Simulation summary

Crystal	Symmetry	Case	Functional	Result
rhombohedral lanthanum gallate	R-3c	ion: O, by: vacancy, directions: 3	HSE06 (on a learned potential's structures, which DFT didn't relax again where its forces were small, with any size correction from that potential's own relaxations, and in HSE06's lattice)	migration barrier for O by vacancies in all three directions, by HSE06 0.36 eV
TaHfAlO6 (010)	Pbcn	-	r2SCAN	surface energy 1.5 J/m²
tin(IV) fluoride	I4/mmm	-	evGW0	calculated band gap 8.3 eV
Y2Na2B2TeO10	P2_1/c	-	HSE06	calculated least direct gap 5.07 eV